Calculated properties

| compound | system | method | remark | result |
|---|---|---|---|---|
| the reaction Si2H6* → 2 SiH3* on Mo(110) precovered with 6.2 I per nm² | 1.12 nm² cell | r2SCAN+rVV10//rev-vdW-DF2 | not checked against measurements; it may split as it lands; an adsorbed state may be short-lived | energy change of the surface reaction, each species adsorbed on its own -1.51 eV |
| the reaction iPr-amd* → CH3CH(CH3)NCCH3* + CH3CH(CH3)N* on Al/Cu-terminated η2-CuAl(001) (axes b < c < a) | iPr-amd: N,N'-diisopropylacetamidinate | rev-vdW-DF2 | not checked against measurements | energy change of the surface reaction, each species adsorbed on its own 0.15 eV |
| glassy Ta3N5 | reaction Ta-N + H2S → Ta-SH + H-N of one molecule with one Ta-N bond, lowest among the bonds of this kind examined | r2SCAN+rVV10 | this method missed its lab check on reaction energies; a learned potential made the glass; the search is unsure in glasses with a metal; the attacked bond doesn't fully break | reaction energy relative to the gas-phase molecule and the pristine glass (negative = exothermic) -0.40 eV |
| reaction HfCp2Cl2* → HfCpCl2* + (Cp)* on Hf/N-terminated HfN(100) | - | optB88-vdW//rev-vdW-DF2 | this method puts whole depositions too far uphill | energy change of the surface reaction, each species adsorbed on its own -1.53 eV |
| α-quartz SiO2(10-10) at 7.6 vicinal silanol groups/nm² | etch step (*O)3Si(OH) + HF(g) + NH3(g) → (*O)3SiF + H2O(g) + NH3(g) (HF replacing OH, with NH3 as the proton's relay), supercell cross-section 1.31 nm² | HSE06-D3(BJ)//r2SCAN+rVV10 with a CCSD(T) cluster correction | not checked against measurements | overall reaction energy (isolated reactants to isolated products) 0.04 eV; ΔE (separated reactants → adsorbed products) -1.12 eV; total desorption energy of the two gaseous products 1.15 eV |
| reaction Al(EtCp)(CH3)2* → Al(CH3)2* + (EtCp)* on Al-terminated NiAl(100) | - | optB88-vdW//rev-vdW-DF2 | this method puts whole depositions too far uphill; an adsorbate's ring lies on the surface, and has nearly left its metal | energy change of the surface reaction, each species adsorbed on its own -0.57 eV |
| surface reaction Al(CH3)3* + RuCl4* ⟶ Al(CH3)3Cl* + RuCl3* on the Al/Ru-terminated RuAl(110) slab | - | optB88-vdW//rev-vdW-DF2 | this method puts whole depositions too far uphill | energy change of the surface reaction, each species adsorbed on its own 1.15 eV |
| conversion of adsorbed CHCHCHCHCH and adsorbed oxygen into adsorbed CHCHCCHCH and adsorbed OH on Ir(100) | - | rev-vdW-DF2 | not checked against measurements | energy change of the surface reaction, each species adsorbed on its own -0.88 eV |